Computed values

Compound & Space group & Theory & K0 [GPa] \\
\hline
ordered SrTe0.5S0.5 & No. 123 & r²SCAN+rVV10 & 43 \\
Mn3CoSi4 & No. 146 & r²SCAN & 186 \\
V6O13 & No. 12 & r²SCAN & 185 \\
Ba4Ti3O10 & No. 64 & r²SCAN+rVV10 & 109 \\
Zr15WSi16 & No. 8 & r²SCAN & 153 \\
Y5NiS4 & No. 87 & r²SCAN & 85 \\
NaSc3Se4 & No. 194 & r²SCAN+rVV10 & 64 \\
Ge3AsTe6 & No. 11 & r²SCAN+rVV10 & 28 \\